Computed values

Calculations on an inhibitor layer of butylamine (bound by BuNH2 → C4H10N* + ½ H2) on bare Mo(110) (1.54 nm² cell) with rev-vdW-DF2//r2SCAN+rVV10 (remark: r2SCAN+rVV10 missed its lab check on layers' densities and losses) yield a saturation uptake per unit area, until sites run out or further molecules gain over 1.2 eV less than the first of 5.9 molecules per nm². With transition-state theory on rev-vdW-DF2//r2SCAN+rVV10, we obtain for the reaction [C5H7O2]* + RuCp2 → C5H5* + [C5H7O2]Ru(C5H5) (RuCp2 = bis(cyclopentadienyl)ruthenium) at a full inhibitor layer of acetylacetone (enol) (bound by Hacac + NH2* → C5H7O2* + NH3; 3.4 per nm²), less one molecule per cell, on a-Si3N4 surface bearing 4.3 NH2 groups and 4.3 NH groups per nm² (1.16 nm² cell, gas at 10 Pa) (remark: not checked against measurements; from a constrained structure, not a true saddle; its edge-sharing tetrahedra may be unusually reactive; one patch of a glass that a learned potential made; the slab has a lower form; with estimated vibrations) a log10 k_fwd (k_fwd in s⁻¹, adsorbed reactant) at 250 °C of -41.6. Calculations on Y3GaC (Pm-3m) (r2SCAN structure) with HSE06 + Boltzmann transport with a constant mean free path (remark: not checked against measurements; its Fermi surface is small, so slight doping could change this greatly) yield a transverse orbital magnetoresistance Δρ/ρ at Bλ = 100 T nm (averaged over three axes) of 7.8 %, a transverse orbital magnetoresistance Δρ/ρ at Bλ = 1000 T nm (averaged over three axes) of 250 %, an orbital Δρ/ρ (B ∥ I, three-axis average, Bℓ = 100 T nm) of 1.8 % and an orbital Δρ/ρ (B ∥ I, three-axis average, Bℓ = 1000 T nm) of 13 %. With rev-vdW-DF2//r2SCAN+rVV10, we obtain for ethanol adsorbed on methylated amorphous SiO2 with 2.8 × 10¹⁴ Si-CH3/cm² and 1.4 × 10¹⁴ OH/cm² (SiOCH model) (1.45 nm² cell) (remark: not checked against measurements; one patch of a glass that a learned potential made; the slab may have a lower form) a non-dissociative adsorption energy (negative if bound) of -0.73 eV. Calculations on a Ga atom (neighbours O at 1.83, 1.88 and 1.90 Å; H at 1.61 Å; nearest metal Zn at 2.86 Å; 1.61 Å from the defect) at an O vacancy holding one H (charge 0; as H on metal; the missing O was bonded to 2 Ga and 2 Zn; nearest metals Ga at 1.8 Å, Ga at 1.8 Å, Zn at 2.3 Å, Zn at 2.3 Å and Zn at 3.5 Å) in non-crystalline Ga-Zn oxide of metal composition Ga:Zn = 1:1 with r²SCAN (remark: not checked against measurements; a learned potential made the glass; this method's Ga and In couplings were 30 to 70% too small in two measured radicals; the isotropic part lacks core polarization; this form is never the stable one in HSE06) yield an isotropic average Tr(A)/3 of the ⁶⁹Ga hyperfine tensor of -21.4 MHz, a ⁶⁹Ga principal hyperfine coupling (smallest in magnitude) of -7.1 MHz, a principal ⁶⁹Ga HFCC (middle in magnitude) of -27.9 MHz and a largest-magnitude principal component of the gallium-69 hyperfine interaction of -29.3 MHz. With ωB97M-V//ωB97X-D3(BJ), we obtain for gaseous GeMe(OMe)2 (name: dimethoxo(methyl)germanium) (remark: not checked against measurements) an ionization energy without geometry relaxation of 7.86 eV, an adiabatic ionization energy of 6.58 eV, a vertical EA of 1.19 eV, an electron affinity (adiabatic) of 2.04 eV and a VDE of the anion of 2.65 eV. Calculations on the gas-phase reaction BiPh3 + NH3 → BiPh2(NH2) + C6H6 with CCSD(T)//PBE0-D3(BJ) (remark: not checked against measurements) yield a ΔH_298K for the reaction of 4.5 kJ mol⁻¹. Calculations on C2H5* dissociation to C2H4* + H* on the NiAl(110) surface exposing both Al and Ni with RPBE//rev-vdW-DF2 (remark: not checked against measurements) yield a reaction energy with each species adsorbed separately of 0.27 eV. Calculations on the etch step (*Si)2(*SiH)CF + HF(g) → (*Si)2CHF + *SiHF (HF breaking the C-Si dimer bond; C in place of the reacting Si atom) on Si(100)-(2×1), with one H on each dimer atom (1.18 nm² cell) with transition-state theory on r2SCAN+rVV10 (remark: this method missed its lab check on barriers) yield a common logarithm of the rate in s⁻¹ per empty site for crossing the barrier from the gas at 1 Torr and 25 °C of -18.8, a common logarithm of the rate in s⁻¹ per empty site for crossing the barrier from the gas at 1 Torr and 250 °C of -9.2, a common logarithm of the rate in s⁻¹ per empty site for crossing the barrier from the gas at 1 Torr and 600 °C of -4.1, a log₁₀[k(25 °C)/s⁻¹] for reaction from the adsorbed complex of -14.1, a log₁₀[k(250 °C)/s⁻¹] for reaction from the adsorbed complex of -2.6 and a log₁₀[k(600 °C)/s⁻¹] for reaction from the adsorbed complex of 3.5. Calculations on a single gas-phase pair of neutral Br and Mo atoms (lowest electronic state found) with scalar-relativistic r2SCAN yield a ΔE from the lowest to the next-lowest electronic configuration found at R = 1 Å of 0.15 eV, a ΔE from the lowest to the next-lowest electronic configuration found at R = 1.1 Å of 0.34 eV, a ΔE from the lowest to the next-lowest electronic configuration found at R = 1.2 Å of 0.50 eV, a ΔE from the lowest to the next-lowest electronic configuration found at R = 1.3 Å of 0.49 eV, a ΔE from the lowest to the next-lowest electronic configuration found at R = 1.4 Å of 0.25 eV and a ΔE from the lowest to the next-lowest electronic configuration found at R = 1.5 Å of 0.04 eV. With r2SCAN+rVV10, we obtain for a free-standing (001) slab of polar orthorhombic (Pca21) ZrO2 with 4 cation layers (polar axis c, in-plane lattice relaxed, with areas as cut, bare, faces named by its polarization as cut) (remark: not checked against measurements) a parent-crystal ΔE vs. bulk monoclinic (P21/c) of 34.8 meV per cation. With r2SCAN+rVV10//rev-vdW-DF2, we obtain for CH3C(CH2)NCHC adsorbed on the Si-terminated CoSi2(111) surface (remark: the same calculation in rev-vdW-DF2 missed its lab check) a ΔE_f (vs. CH4(g), NH3(g), H2(g)) of 6.35 eV. Calculations on the reaction HfCl4 → HfCl3* + Cl* at a full inhibitor layer of (dimethylamino)trimethylsilane (bound by SiMe3(NMe2) → SiC5H14N* + ½ H2; 1.8 per nm²) on bare platinum(111) (1.67 nm² cell, gas at 10 Pa) with transition-state theory on rev-vdW-DF2//r2SCAN+rVV10 (remark: not checked against measurements; from a constrained structure, not a true saddle; the inhibitors move aside, over an unknown barrier; the product can fall back, so it assumes a further step that takes 1 s; the top may be a constrained point on the way into the layer; with estimated vibrations) yield a log10 of the net rate per site in s⁻¹ at 150 °C, for this reaction in the absence of competing ones of -3.5, a log10 of the net rate per site in s⁻¹ at 250 °C, for this reaction in the absence of competing ones of -5.2 and a log10 of the net rate per site in s⁻¹ at 350 °C, for this reaction in the absence of competing ones of -6.3. With RPBE ΔSCF on r2SCAN+rVV10 geometries, we obtain for a surface Rh atom (bonded to 9 Rh, and to N of the adsorbate; 0.2 Å above the adsorbate-free surface's top heavy atom) beside intact adsorbed NF3 on bare Rh(111) (coverage 1.01 per nm²) (remark: its lab check passed, but had no case like this; at best metastable, as a reacted form is lower) a binding energy of the Rh 3d5/2 photoemission line (zero at the Fermi level, calibrated using one measured line) of 307.25 eV and a ΔBE(Rh 3d5/2) vs. the substrate peak of 0.03 eV. Calculations on the transfer of one I atom from adsorbed Al(Me-amd)I2 to the Al/Co-terminated CoAl(110) surface to give adsorbed Al(Me-amd)I (Me-amd: N,N'-dimethylacetamidinate) with harmonic transition-state theory on rev-vdW-DF2 (remark: this method missed its lab check on barriers; an adsorbate has partly split) yield a log10 of the forward rate constant in s⁻¹ at 200 °C of 11.1, a log10 of the forward rate constant in s⁻¹ at 300 °C of 11.4 and a log10 of the forward rate constant in s⁻¹ at 400 °C of 11.5. Calculations on the gas-phase reaction SiPh(OMe)3 + HF → SiPhF(OMe)2 + MeOH with r2SCAN-D4//PBE0-D3(BJ) (remark: not checked against measurements; the barrier from the reactants' complex may be much higher) yield an enthalpy of activation at 298 K (one step, relative to separated reactants) of 37.5 kJ mol⁻¹. With r2SCAN+rVV10, we obtain for the reaction Si-CH3 + H2O → Si-OH + CH4 of one molecule with one Si-CH3 bond in low-k organosilicate glass (SiCOH) with a 1:1 CH3:Si ratio (Si22C22O33H66 supercell) (at one 1.85 Å bond picked for a low transition state, with the attacked Si bonded to 2 O and 2 C, and the leaving C to 3 H and 1 Si at angles of 111°, 111° and 113° to the bond) (remark: this method missed its lab check on reaction energies; the glass is a bond-switching model) a ΔE_r (free gas + empty glass → reacted glass + free gaseous byproduct, < 0 if favorable) of -1.19 eV. Calculations on the dissociation of IrH(CO)3 into Ir(CO)3 and H in the gas phase with PBE0-D3(BJ)//ωB97X-D3(BJ) (remark: not checked against measurements) yield a dissociation energy at 0 K of 3.24 eV. Calculations on an ordered monolayer of the phosphonic acid C11H25O3P (R-PO(OH)2 → RPO3H* + H*, R = undecyl, H* on a surface anion) on clean monoclinic HfO2(-111) (2.29 molecules per nm², 1 per cell) with rev-vdW-DF2 (remark: this kind of calculation missed its lab check; protons moved, so the layer isn't quite the equation's product) yield a film thickness from the topmost atom of the uncoated substrate to the topmost atom of the monolayer, ignoring hydrogen of 8.0 Å. With DD-PBE0, we obtain for interstitial H in amorphous In-Ga-O with an In/Ga atomic ratio of 1/5 (180-atom sample no. 1, Fermi level at the conduction band minimum, against ½H2) (remark: a learned potential made the glass; the activation energy is too high, to judge by measurements) a ΔE_f(min) + ΔE_m(long-range) for charge state +1 of 1.46 eV. Calculations on Ta substituting for Al at the Σ5 (210)[001] symmetric tilt grain boundary in L1_2-Al3Sc (one solute atom per 1.12 nm²) with GGA-PBEsol (remark: not checked against measurements) yield a minimum segregation energy over all sites, relative to a substitutional site in bulk Al3Sc (negative if bound) of -0.68 eV. Calculations on the surface reaction TiBr4* + AlH2* → AlH2Br* + TiBr3* on the Al-terminated γ-TiAl(110) surface with rev-vdW-DF2 yield a Ti-Br bond length in the transition state (breaking bond) of 3.37 Å, a d_TS(Br-Al), forming bond of 2.51 Å, a modulus of the imaginary harmonic frequency of the transition structure on a rigid slab of 55 cm-1, a transition-state net Bader charge of the adsorbate of -2.03 e and an E_ZPE(TS) − E_ZPE(IS) of -0.01 eV. With GGA-PBEsol, we obtain for H on O's site in a stack of amorphous HfO2 and amorphous SiO2 between TiN(001) electrodes with 1.7 more O per nm² (2.1 Å from the electrode's outer plane at interface 1 (with the amorphous HfO2), at a site bonded to 2 Hf + 1 Ti, 8.6×10¹³ per cm²) (remark: one site in one model; not checked against measurements) a defect formation energy at the electrode Fermi level, referenced to H2 and O2 molecules of 4.80 eV. With HSE06-D3(BJ)//r2SCAN+rVV10, we obtain for the reaction Mo(C6H6)2 → Mo(C6H6)* + C6H6 at a full inhibitor layer of aniline (bound by aniline + OH* → C6H6N* + H2O; 4.5 per nm²) on a-Al2O3 slab with 7.2 surface OH per nm² (1.11 nm² cell) (remark: not checked against measurements; a structure isn't fully relaxed; a surface atom is drawn up, over an unknown barrier; from a constrained structure, not a true saddle; one patch of a glass that a learned potential made; the slab has a lower form) a TS energy relative to separated reactants of 9.31 eV, a surface reaction barrier starting from the adsorbed state of 9.93 eV and a ΔE_TS = E_TS(with inhibitor) − E_TS(without inhibitor), best site on each surface of 8.50 eV.